First-principles data

Compound & System & Theory & Remark & NQCC C_Q for ¹⁷O [MHz] & Quadrupole asymmetry parameter η \\
\hline
amorphous InGaZnO4 quenched at 270 K/ps & O atom (bonded to 1 In and 2 Ga at 1.81 to 2.13 Å), defect-free quenched configuration #4 & r2SCAN meta-GGA & such values missed their lab check; a learned potential made the glass & 4.38 & 0.63 \\